Calculated properties

According to RPBE, carborundum (No. 216) (compressed along the [111] axis, cell otherwise free to relax) has a compressive Cauchy stress at a compressive strain of 24% of 115.8 GPa, a compressive Cauchy stress at a compressive strain of 26% of 113.7 GPa and a compressive Cauchy stress at a compressive strain of 28% of 95.0 GPa.